Simulation summary

Compound & Space group & System & Theory & Remark & Result \\
\hline
In7AlPAs7 & Pmm2 & - & HSE06 & - & theoretical widest gap near the Fermi level 0.754 eV; theoretical gap between filled and empty levels 0.754 eV \\
HfCo6Si6 & P6/mmm & (10-11) surface, 7.3 Å film & r2SCAN & - & mean distance to the nearest neighbour 2.320 Å; distance between the film's outermost nuclei 6.099 Å; shortest distance between two atoms 2.242 Å \\
MgCu2In & P63/mmc & Ag substituting for Cu, 1 in 12 & optB88-vdW & - & density of states within about 0.4 eV of the Fermi level 0.285 states/eV per atom \\
Al7Zn2Sr3 & C2/m & neutral strontium vacancy (16-fold site), 36-atom cell, from the pure elements & optPBE-vdW & doubtful: it includes the strain energy of another functional's geometry & defect formation energy 1.84 eV \\
Zr3Hf2C2N3 & R3m & fluorine replacing carbon (next to 3 Hf and 3 Zr), 1 in 8 & r2SCAN & - & lattice constant a 3.267 Å; lattice constant c 40.01 Å; mean distance from the doped site to its 6 nearest neighbours 2.448 Å; change in volume per atom 0.274 % \\
TaHfN(100) & P4/nmm & 4.9 Å film & r2SCAN+D3(BJ)+SOC & - & work function 3.30 eV \\
Rh3ScY2 & P4/mmm & - & MS1 & - & theoretical band gap 0.00 eV \\
MoW5Ta & Fmm2 & vanadium replacing tungsten (site 1 of 5), 20% V & PBEsol & - & density of states within about 0.4 eV of the Fermi level 0.558 states/eV per atom \\
NiPd3Si2Ge2 & Pm & - & r2SCAN & - & volume 14.8 Å³/atom \\
BiSrO2Cl(010) & P21/m & 6.3 Å film & r2SCAN & - & ionization energy 5.39 eV \\
ordered RhPSe0.25S0.75 & R3 & - & mBJ & doubtful & mean electron mass 1.45 m_e \\
SnAg5 & R32 & - & PBEsol & - & bulk modulus 108 GPa \\
MoV2 & - & (110) film, about 11 Å thick, with Si for the outermost V & r2SCAN & - & work function 4.18 eV \\
ordered Mg0.2Cd0.4Zn0.4O & I-4m2 & neutral oxygen vacancy (next to 4 Zn), 50-atom cell & r2SCAN & - & theoretical widest gap near the Fermi level 1.047 eV; theoretical gap between filled and empty levels 1.047 eV \\
ZrSnO4 & C2/c & (110) surface, 9.2 Å film & r2SCAN & - & electron affinity 2.94 eV \\
SnTi2Hf2S10 & C2/m & sheet, 1 layer & HSE12s & - & ionization energy 7.02 eV \\